crystal; symmetry; method; remark; result
tetragonal Sc4PdCu3; P4/mmm, no. 123; DFT (r2SCAN); -; "elastic tensor component C11 148 GPa; elastic tensor component C12 77.1 GPa; elastic tensor component C13 79.0 GPa; elastic tensor component C33 146 GPa; elastic tensor component C44 47.7 GPa; elastic tensor component C66 51.3 GPa"
monoclinic Zr7As4; C2/m, no. 12; DFT (r2SCAN); metallic, and in good metals electrons carry most of the heat; "κe at room temperature (Wiedemann–Franz, PBEsol) 6.3 W/m-K; ratio of bulk modulus to shear modulus 2.18; vl 5.50 km s⁻¹; transverse sound velocity 2.93 km s⁻¹; average elastic wave velocity vm 3.28 km s⁻¹; Debye temperature (ΘD) 360 K; minimum phonon thermal conductivity 0.86 W/m-K"
triclinic TiNbSbO6; P-1, no. 2; DFT (r2SCAN); -; formation enthalpy -2.6 eV per atom
Ca2Pt2InGe3; Cm; DFT (r2SCAN); -; bulk modulus B 68 GPa
Y2GaAl; Fm-3m; DFT (r2SCAN); -; "Fermi-level DOS projected onto Y 4d orbitals (per eV per Y atom) 0.46; Fermi-level DOS projected onto Ga 4s orbitals (per eV per Ga atom) 0.058; Fermi-level DOS projected onto Ga 4p orbitals (per eV per Ga atom) 0.14; Fermi-level DOS projected onto Al 3p orbitals (per eV per Al atom) 0.20"
hexagonal LuZn3N3; P63/mmc, no. 194; r²SCAN shifted to the HSE06 gap; -; "n⊥c (λ = 589 nm) 2.72; n (E ∥ c, λ = 589 nm) 2.73"
orthorhombic BaMg6In6; Immm, no. 71; DFT (r2SCAN); -; "average Bader volume of Ba 28.6 Å³; average Bader volume of Mg 8.9 Å³; average Bader volume of In 40.6 Å³"
Rb2MgIBr3; Immm; r²SCAN+rVV10 shifted to the HSE06 gap; -; "refractive index n along [100] at λ = 589 nm 1.76; refractive index along the b axis at 589 nm 1.79; n (E ∥ c, λ = 589 nm) 1.76"
tetragonal FePt6Au; P4/mmm, no. 123; DFT (r2SCAN); -; density of states at the Fermi energy 0.80 per eV per atom
tetragonal Hg3BeSe4; I-42m, no. 121; r²SCAN+rVV10; -; "effective hole mass parallel to the ab plane 0.59 m_e; mh* (∥ c) 0.55 m_e"
cubic LaYZnAl; F-43m, no. 216; DFT (r2SCAN); -; "position of the reflectivity dip 620 nm; dip reflectance 54 %"
orthorhombic SrYCuSe2S; Cmcm, no. 63; DFT (r2SCAN); -; "average QTAIM charge of Sr 1.54 e; average QTAIM charge of Y 1.96 e; average QTAIM charge of Cu 0.34 e; average QTAIM charge of Se -1.26 e; average QTAIM charge of S -1.31 e"
KTlCoCl4; P21/m; r²SCAN+U+rVV10 shifted to the HSE06 gap; -; "refractive index along the b axis at 589 nm 1.81; refractive index at 589 nm in a direction 40° from the a axis 1.84; refractive index n for 589 nm light polarised at 19° to the c axis 1.85"
trigonal SrErIO6; P-31c, no. 163; DFT (r2SCAN); -; "effective hole mass parallel to the ab plane 4.6 m_e; mh* (∥ c) 9.5 m_e"
monoclinic Au4GeBi5; C2/m, no. 12; r²SCAN+rVV10; -; "per-atom electron population of the occupied Au(5d) states 9.6; gold 5d band centre (filled states only, Fermi level at zero) -4.98 eV; per-atom electron population of the occupied Ge(4s) states 1.7; germanium 4s band centre (filled states only, Fermi level at zero) -8.46 eV; per-atom electron population of the occupied Ge(4p) states 2.8; germanium 4p band centre (filled states only, Fermi level at zero) -4.11 eV"
cubic LaMgFe4; F-43m, no. 216; r²SCAN + spin-orbit coupling; -; spin contribution to the magnetization 1.11 T
rhombohedral Li2PaNpO6; R-3, no. 148; DFT (r2SCAN); -; "opposite-spin valence band edge below the VBM 1.84 eV; spin splitting between the conduction band edges 0.48 eV"
YAg2IO6; R-3; DFT (r2SCAN); -; formation enthalpy -1.2 eV per atom
orthorhombic Ba3Pt4Sb4; Immm, no. 71; r²SCAN+rVV10; -; "per-atom electron population of the occupied Ba(5p) states 6.0; barium 5p band centre (filled states only, Fermi level at zero) -13.48 eV; per-atom electron population of the occupied Pt(5d) states 9.2; platinum 5d band centre (filled states only, Fermi level at zero) -3.17 eV; per-atom electron population of the occupied Sb(5s) states 1.7; antimony 5s band centre (filled states only, Fermi level at zero) -9.55 eV"
monoclinic C6H4Br2S3; P21/c, no. 14; r²SCAN+rVV10; -; DOS-weighted average of E − E_VBM over occupied Br 4p states -3.44 eV
monoclinic AsI; C2/m, no. 12; r²SCAN+rVV10; -; atomic volume 32 A^3/atom
monoclinic Ba2SiTe2S2; P21/m, no. 11; hybrid DFT (HSE06); -; "calculated minimum direct band gap 2.55 eV; calculated fundamental gap including spin–orbit effects 2.16 eV; calculated SOC-corrected minimum direct gap 2.42 eV"
trigonal Cs3Hg2SnBr9; P-3m1, no. 164; r²SCAN+rVV10; -; resistivity–mean free path product along the worst axis 222 ×10⁻¹⁶ Ω m²
monoclinic Au8Zn2Ga; C2/m, no. 12; DFT (r2SCAN); -; "reflectance at 450 nm 62 %; reflectance at 550 nm 70 %; reflectance at 633 nm 74 %; reflectance at 650 nm 75 %"